{"compound": "IrCo₂Ni", "space_group": "P2₁/m", "method": "PET-OMat-S (machine-learned potential)", "frequency of the lowest Γ-point optical mode (negative values denote imaginary frequencies) [cm-1]": 93.72}
{"compound": "CsHgMoS₄", "space_group": "F-43m", "method": "PET-OMat-S (machine-learned potential)", "frequency of the lowest Γ-point optical mode (negative values denote imaginary frequencies) [cm-1]": -88.16}
{"compound": "Hf₃PtS₈", "space_group": "P2/m", "method": "SevenNet-l3i5+D3(BJ) (machine-learned potential)", "frequency of the lowest Γ-point optical mode (negative values denote imaginary frequencies) [cm-1]": 32.82}
{"compound": "Ge₂Si", "space_group": "C2/m", "system": "+1% equibiaxial strain in (001), other strain components zero", "method": "GFN1-xTB (tight binding)", "frequency of the lowest Γ-point optical mode (negative values denote imaginary frequencies) [cm-1]": 73.45}
{"compound": "ordered Hg₀.₅Zn₀.₅Se₀.₅Te₀.₅", "space_group": "R3m", "system": "-2% [0001] uniaxial strain", "method": "Stillinger-Weber (force field)", "frequency of the lowest Γ-point optical mode (negative values denote imaginary frequencies) [cm-1]": 56.58}
{"compound": "CaSe₂", "space_group": "I4/mmm", "system": "+1% [001] uniaxial strain", "method": "PET-MAD-S 1.6+D3(BJ) (machine-learned potential)", "frequency of the lowest Γ-point optical mode (negative values denote imaginary frequencies) [cm-1]": 20.69}
{"compound": "zirconium nitride fluoride", "space_group": "F-43m", "system": "+1% [001] uniaxial strain", "method": "PBEsol", "frequency of the lowest Γ-point optical mode (negative values denote imaginary frequencies) [cm-1]": 251.2, "one-third of the trace of the high-frequency dielectric tensor": 6.846}
{"compound": "ordered Ge₀.₄Sn₀.₆O₂", "space_group": "Cmmm", "method": "PBE", "frequency of the lowest Γ-point optical mode (negative values denote imaginary frequencies) [cm-1]": 72.41}
{"compound": "Rb₂NiTe₂", "space_group": "Immm", "system": "under +4.5% shear between [100] and [010]", "method": "LDA", "frequency of the lowest Γ-point optical mode (negative values denote imaginary frequencies) [cm-1]": 42.38}
{"compound": "SrAl2Ga2", "space_group": "P-3m1", "method": "PET-MAD-S 1.6 (machine-learned potential)", "frequency of the lowest Γ-point optical mode (negative values denote imaginary frequencies) [cm-1]": 89.03}
{"compound": "ferroelectric LiNbO3", "space_group": "R3c", "system": "at 6 GPa", "method": "SevenNet-0+D3(BJ) (machine-learned potential)", "frequency of the lowest Γ-point optical mode (negative values denote imaginary frequencies) [cm-1]": 142.3}
{"compound": "palladium thiophosphate", "space_group": "P-3m1", "system": "-1.5% equibiaxial strain in (0001), other strain components zero", "method": "PBE+D3(BJ)", "frequency of the lowest Γ-point optical mode (negative values denote imaginary frequencies) [cm-1]": 79.55, "one-third of the trace of the high-frequency dielectric tensor": 7.563, "mean long-wavelength refractive index": 2.750}
{"compound": "MgZrTa2O8", "space_group": "P2", "method": "MACE-MPA-0 (machine-learned potential)", "frequency of the lowest Γ-point optical mode (negative values denote imaginary frequencies) [cm-1]": 88.70}
{"compound": "Pb₄CdSe₃Te₂", "space_group": "Cm", "method": "PBE", "frequency of the lowest Γ-point optical mode (negative values denote imaginary frequencies) [cm-1]": 25.93}
{"compound": "YNbO4", "space_group": "P2/c", "system": "+2% biaxial strain in the (010) plane, other dimensions held", "method": "PBEsol", "frequency of the lowest Γ-point optical mode (negative values denote imaginary frequencies) [cm-1]": 133.1, "one-third of the trace of the high-frequency dielectric tensor": 4.947, "mean long-wavelength refractive index": 2.224}
{"compound": "nickel monosilicide", "space_group": "Pmmn", "system": "-0.75% [100] uniaxial strain", "method": "PET-OMat-S (machine-learned potential)", "frequency of the lowest Γ-point optical mode (negative values denote imaginary frequencies) [cm-1]": 183.7}